DFT-PBE run on Al2Ni3Sb2 [Cm] finished: shortest interatomic distance d_min = 2.459 Å
DFT-PBEsol run on Si5C3Ge2 [C2] finished: shortest interatomic distance d_min = 1.924 Å
DFT-PBEsol run on baddeleyite-type HfO2 finished: shortest interatomic distance d_min = 2.048 Å
DFT-PBE run on thortveitite-type In2Ge2O7 [C2/m] finished: shortest interatomic distance d_min = 1.759 Å
DFT (LDA) run on Si2GeN4 [P2_1/m] finished: shortest interatomic distance d_min = 1.724 Å
DFT-PBEsol run on IrAl3 [C2/m] finished: shortest interatomic distance d_min = 2.583 Å
DFT-PBEsol run on Al2GaIn2As5 [Cm] finished: shortest interatomic distance d_min = 2.443 Å
DFT-PBE run on Pt2GeSi [P2_1/m] finished: shortest interatomic distance d_min = 2.424 Å
DFT-r2SCAN run on CuAl [C2/m] finished: shortest interatomic distance d_min = 2.565 Å
DFT-PBE run on SnSiO4 [C2] finished: shortest interatomic distance d_min = 1.629 Å
DFT-PBE run on Pt3Se4Te2 [C2/m] finished: shortest interatomic distance d_min = 2.550 Å
DFT-PBEsol run on ZrHfN2 [C2/m] finished: shortest interatomic distance d_min = 2.230 Å